Calculated properties

At the r2SCAN+rVV10 level, chalcopyrite AuInTe₂ shows a net spin moment of 0.00 μB per atom.
At the r2SCAN level, antifluorite rubidium telluride in #225 shows a net spin moment of 0.00 μB per atom.